Simulation summary

Formula	Space group	Case	Method	Remark	Result
AgAuIn<sub>2</sub>Se<sub>4</sub>	I-4	-	optB88-vdW	-	volume per atom 29.4 Å³/atom
ScAlRu<sub>2</sub>	Fm-3m	-	r²SCAN	-	DOS near E<sub>F</sub> (about ±0.4 eV) 0.903 states/eV per atom; polycrystalline shear modulus in the Voigt-Reuss-Hill approximation 76.61 GPa; polycrystalline Young's modulus (Hill) 201.4 GPa; highest Γ-point phonon frequency of the simulation cell 306.1 cm-1; ScRu–AlRu mixing energy (Pm-3m endmembers as reference) 40.69 meV per atom; ν<sub>VRH</sub> 0.315
pseudocubic Si<sub>3</sub>P<sub>4</sub>	P-43m	-	HSE	-	calculated minimum direct band gap 1.139 eV
AlGeTe3	P-31m	-	rVV10	-	elastic modulus C<sub>33</sub> 32.36 GPa; elastic modulus C<sub>44</sub> 6.28 GPa; ν<sub>VRH</sub> 0.287
InAl<sub>2</sub>BP<sub>4</sub>	Amm2	-	HSE	-	calculated minimum direct band gap 1.262 eV
In<sub>5</sub>AlP<sub>4</sub>Sb<sub>2</sub>	P3m1	+0.75% uniaxial strain along [1-100]	PBE0	doubtful	calculated minimum direct band gap 0.439 eV
Zr<sub>2</sub>TiNbN<sub>4</sub>	I4/mmm	-	HSE	doubtful: it includes the strain energy of another functional's geometry	ΔE<sub>f</sub> -1.60 eV atom⁻¹
Ge2N2O	Cmc21	-2% uniaxial strain along [010]	BLYP	-	calculated minimum direct band gap 2.385 eV